compound & system & method & remark & result \\
\hline
cubic yttria & boron at an interstitial site & DD-RSH-CAM & - & distance from the B atom to its nearest neighbour, O (charge -2) 1.42 Å; distance from the B atom to its nearest neighbour, O (charge -3) 1.49 Å \\
a-InGaO (In:Ga = 1:2) & Ga atom (bonded to 4 O; 3.14 Å from the defect) at an O vacancy (charge 0; the missing O was bonded to 1 In and 2 Ga; nearest metals In at 1.7 Å, Ga at 1.8 Å, Ga at 2.8 Å, Ga at 3.1 Å and In at 3.3 Å) & r2SCAN & such values missed their lab check; a learned potential made the glass; includes a lasting rearrangement of the glass & quadrupole coupling C_Q of ⁷¹Ga 13.3 MHz; field-gradient asymmetry η 0.54 \\
zinc-blende Si$_{0.5}$Ge$_{0.5}$ & vacant silicon site adjacent to substitutional boron on the silicon site, alloy with ordered site occupancy, spin-only moment 2 μ_B at charge state -1, 1 μ_B at charge state -2 & DD-r²SCAN & the spin is unsure; the pair isn't bound at some charges & mass-weighted displacement ΔQ between the charge states (-1/-2) 2.48 amu^½ Å; largest displacement of an atom between the charge states (-1/-2) 0.22 Å \\
Si$_{3}$N$_{4}$/GaN (polar faces) & N atom (bonded to 2 Si at 1.67 to 1.74 Å and 1 Ga at 1.97 Å; 2.7 Å from the defect's centre; 1.2 Å into the amorphous Si3N4 from the interface at the Ga face (0001) of GaN) at an N vacancy (charge +1; 3.4 Å into the amorphous Si3N4 from the interface at the Ga face (0001) of GaN) in a stack & HSE06 ΔSCF & atoms' shifts narrowly missed their lab check; one small model of the interface & core-level N 1s binding-energy shift (relative to the same atom without the defect) 0.97 eV \\
rock-salt MgO with 4 Zn for Mg in 16 formula units & one quasi-random cell, stress-free, space group Fmm2, pseudocubic axes a ≤ b ≤ c, single domain at 0 K and fixed strain & r²SCAN+rVV10 with PBEsol's Born charges and ε∞ & not checked against measurements; r2SCAN+rVV10 misses the rise in permittivity seen in real (Be,Mg)O films & permittivity between fields of ±1 MV/cm (along a) 11.6; polarization induced by 1 MV/cm (along a) 0.94 μC/cm²; energy density stored at 1 MV/cm (along a) 0.47 J/cm³ \\
4H-silicon carbide & substitutional osmium on the silicon site, 4H polytype, charge +1, spin 1/2, on the quasi-cubic site of Si, about Cs symmetry, nucleus: C with 3 Si at 1.90 Å and 1 Os at 1.97 Å, 1.97 Å from the atom with the most spin & DD-PBE0 on HSE06 geometries & - & isotropic ¹³C hyperfine coupling a -8.82 MHz; axial ¹³C hyperfine coupling b (A∥ = a + 2b) 3.46 MHz; net spin on the atom (in its Voronoi cell) 0.028 electrons \\
atomic I adsorbed on Si-terminated NbSi2(10-12) precovered with 3.9 N(CH3)2 per nm² & 1.53 nm² cell & RPBE//rev-vdW-DF2 & the same calculation in rev-vdW-DF2 missed its lab check on clean surfaces & adsorption energy (negative if bound) -1.50 eV; change in adsorption energy from the clean surface (positive if weaker) 0.75 eV \\
an N vacancy with added F near the interface of Al2O3 on Al0.25Ga0.75N(0001) & 1.5 Å into the Al0.25Ga0.75N from interface 1, the Ga face, (0001), of Al0.25Ga0.75N against Al2O3 & HSE06 & one site in one model; shallow levels aren't counted & stable charge with the Fermi level at the VBM of Al0.25Ga0.75N 2 e; stable charge with the Fermi level at the CBM of Al0.25Ga0.75N 0.00 e \\
gaseous CF3 & name: trifluoromethyl radical & binary-encounter-Bethe (BEB) theory on G0W0 levels//ωB97X-D3(BJ) & not checked against measurements & total electron-impact ionization cross section at 12 eV 0.0208 Å²; total electron-impact ionization cross section at 15 eV 0.110 Å²; total electron-impact ionization cross section at 20 eV 0.533 Å²; total electron-impact ionization cross section at 30 eV 2.00 Å²; total electron-impact ionization cross section at 50 eV 3.78 Å²; total electron-impact ionization cross section at 70 eV 4.59 Å² \\
the aqueous reaction HOCl + [SiH2(OH)(BH3)]⁻ → HCl + [SiH2(OH)(OBH3)]⁻ & undissociated molecules at 1 mol/L in pure water, no explicit solvent & ωB97M-V/C-PCM//B3LYP-D4 & checked against only a few measurements; continuum solvation is poor at so high a charge & Gibbs energy of reaction at 25 °C -393.6 kJ/mol \\
fluorinated bixbyite In2O3(111), with 10.1 F per nm² & etch step HBr(g) → Br (on 1 In) + H (on 1 O) (HBr splitting its H-Br bond, starting over In and O), 1.78 nm² cell & rev-vdW-DF2//r²SCAN+rVV10 & not checked against measurements; the surface has many forms, and lower ones may exist & reaction energy (from the separated reactants to the product) -0.85 eV \\
otherwise clean GaAs(110) & reaction Cl* + H* → HCl(g) (recombinative desorption) at two top atoms that face each other across a trough (Ga-Cl and As-H), 1.35 nm² cell & RPBE//r²SCAN+rVV10 & not checked against measurements & reaction energy (to the separated products) 0.52 eV \\